compound; case; theory; remark; thermodynamic threshold energy at 0 K [eV]
the gas-phase dissociative ionization e⁻ + HfF4(NH3) → HfF4 + NH3⁺ + 2 e⁻; -; ωB97M-V//ωB97X-D3(BJ); not checked against measurements; 11.14
the gas-phase dissociative ionization e⁻ + InMe(PH3) → In(PH3) + CH3⁺ + 2 e⁻; -; B2GP-PLYP-D3(BJ)//ωB97X-D3(BJ); not checked against measurements; 11.99
gas-phase dissociative electron attachment e⁻ + Mo(CO)4(SMe2) → Mo(CO)3(SMe2)⁻ + CO; -; r²SCAN-D4//ωB97X-D3(BJ); not checked against measurements; 0.63
the gas-phase dissociative ionization e⁻ + WSF → WS + F⁺ + 2 e⁻; -; B2GP-PLYP-D3(BJ)//ωB97X-D3(BJ); "not checked against measurements; a ground state's spin is unsure; spin-contaminated"; 23.32
the gas-phase ion-pair formation e⁻ + Pt(CO)2(NH3) → Pt(CO)2⁻ + NH3⁺ + e⁻; -; ωB97M-V//ωB97X-D3(BJ); not checked against measurements; 9.74
dipolar dissociation (DD) channel e⁻ + ZrFCl3 → Cl⁻ + [ZrFCl2]⁺ + e⁻ (gas phase); -; B2GP-PLYP-D3(BJ)//ωB97X-D3(BJ); not checked against measurements; 9.36
dissociative electron attachment to gas-phase Se(NCO)2 producing Se(NCO)⁻ and NCO; -; r²SCAN-D4//ωB97X-D3(BJ); not checked against measurements; -0.07
the gas-phase dissociative electron attachment e⁻ + Ta(NtBu)H3 → Ta(NtBu)H2 + H⁻; -; PBE0-D3(BJ)//ωB97X-D3(BJ); not checked against measurements; 2.71
dipolar dissociation (DD) channel e⁻ + Nb(SiH3)Cl4 → Cl⁻ + [Nb(SiH3)Cl3]⁺ + e⁻ (gas phase); -; r²SCAN-D4//ωB97X-D3(BJ); not checked against measurements; 7.45
dissociative electron attachment to gas-phase YCl3(AsH3) yielding YCl2(AsH3)⁻ + Cl; -; ωB97M-V//ωB97X-D3(BJ); "not checked against measurements; a ground state's spin is unsure"; 4.41
gas-phase dissociative electron attachment e⁻ + tBu-dad → (CH3)2CNCHCHNC(CH3)3 + CH3⁻; parent molecule: 1,4-di-tert-butyl-1,4-diazabutadiene; ωB97M-V//ωB97X-D3(BJ); not checked against measurements; 2.80
dissociative electron attachment to gas-phase BHI yielding BH⁻ + I; -; B2GP-PLYP-D3(BJ)//ωB97X-D3(BJ); not checked against measurements; 2.75